DFT results

With RPBE, we obtain for fcc Rh Σ9 (114)[1-10] symmetrical tilt grain boundary with Co impurity (Γ = 1/1.23 atoms/nm²) (remark: the same calculation in r2SCAN missed its lab check) a ΔE_seg for the most stable segregation site, bulk Rh substitutional reference (negative = attractive) of -0.15 eV.